{"formula": "heavily indium-doped 4H-SiC (P6_3mc) with 0.781% silicon-site substitution (3.8×10²⁰ cm⁻³)", "case": "periodically repeated neutral dopants, h site coordinated by 4 C, r2SCAN lattice constants of the pristine host, site symmetry 3m, no SOC", "xc": "TASK on r2SCAN geometries", "remark": "not checked against measurements; another form is close in energy, and other methods may prefer it; its carriers are neither clearly free nor bound; the valence band edge is ill-defined", "computed mean energy of the minority-spin impurity band in the gap (above the valence band edge) [eV]": 0.10, "computed bottom of the minority-spin impurity band in the gap (above the valence band edge) [eV]": -0.02, "computed top of the minority-spin impurity band in the gap (above the valence band edge) [eV]": 0.17, "filling of the minority-spin impurity band in the gap [%]": 43, "share on In of the minority-spin impurity band in the gap [%]": 10, "share on In's neighbors of the minority-spin impurity band in the gap [%]": 25}
{"formula": "InGaZnO4 (R3m) with Te on 11.1% of the Ga sites (1.4×10²¹ cm⁻³)", "case": "crystal with Ga and Zn in separate layers, periodic array of neutral dopants, at the undoped r2SCAN lattice, site symmetry m, no spin-orbit coupling", "xc": "TASK on r2SCAN geometries", "remark": "not checked against measurements; another form is close in energy, and other methods may prefer it", "computed mean energy of the minority-spin impurity band in the gap (above the valence band edge) [eV]": 0.56, "computed bottom of the minority-spin impurity band in the gap (above the valence band edge) [eV]": 0.33, "computed top of the minority-spin impurity band in the gap (above the valence band edge) [eV]": 0.61, "filling of the minority-spin impurity band in the gap [%]": 100, "share on Te of the minority-spin impurity band in the gap [%]": 24, "share on Te's neighbors of the minority-spin impurity band in the gap [%]": 55}